Calculated properties

Ca3NiAl3Si2(10-10) surface in P-62m, 5.9 Å thick | BLYP (remark: doubtful: it includes the strain energy of another functional's geometry) | surface energy per unit area: 0.89 J/m2
HfZr3SeTe7 in Pm, Bi_Te defect (site 5 of 7), site fraction 1/14 | r²SCAN | DOS near EF (about ±0.4 eV): 0.273 states/eV per atom
PtPd5As in P4/mmm, Ga_As defect, site fraction 1/4 | SOGGA (remark: doubtful: it includes the strain energy of another functional's geometry) | ΔE_sub: -0.10 eV
chalcopyrite magnesium germanium arsenide, Pt_Mg defect, site fraction 1/8 | DD-r2SCANH (remark: doubtful) | calculated widest band gap in the vicinity of the Fermi level: 0.450 eV | calculated gap between the highest occupied and lowest unoccupied levels: 0.450 eV
Cu2TlAlS4 in I-4 | r²SCAN | electron effective mass m*: 0.12 m_e
Cs2Rb2HgBi2 in R-3m | evGW0@r2SCAN | calculated widest band gap in the vicinity of the Fermi level: 1.207 eV | calculated gap between the highest occupied and lowest unoccupied levels: 1.207 eV
Ca2Ag6Zn in P-3m1 | PET-MAD-S 1.6 (machine-learned potential) (remark: without LO-TO splitting) | ω_max(Γ): 196 cm⁻¹
ZrCoZn4 in Pmma, neutral V_Zn defect (next to 2 Co), vs. pure elements, 24 atoms/cell | r²SCAN | defect formation energy: 1.31 eV
Cr2Ag2SbS6 in C2/m | GGA-PBEsol | polycrystalline shear wave velocity: 1.820 km s⁻¹ | θD from the mean sound velocity: 218.6 K
RbNbCl6 in R-3m, I_Cl defect, site fraction 1/24 | HSE06 (remark: doubtful: it includes the strain energy of another functional's geometry) | ΔE_sub: 0.89 eV
Nb4GaC3 in P63/mmc | PET-OMAD-S (machine-learned potential) | shear modulus (VRH average): 118.1 GPa | E_Hill: 296.4 GPa | elastic stiffness coefficient c11: 349.0 GPa | elastic stiffness coefficient c12: 115.9 GPa | elastic stiffness coefficient c13: 143.0 GPa | elastic stiffness coefficient c33: 311.8 GPa
BaPdAlSi2 in I-4m2 | TM | DOS near EF (about ±0.4 eV): 0.287 states/eV per atom